Simulation summary

r2SCAN+rVV10 gives AsLa<sub>4</sub>NP<sub>2</sub> in Cmcm a mean Bader atomic volume of lanthanum of 23.1 Å3, a mean Bader atomic volume of arsenic of 42.2 Å3, a mean Bader atomic volume of phosphorus of 33.1 Å3 and a mean Bader atomic volume of nitrogen of 16.6 Å3.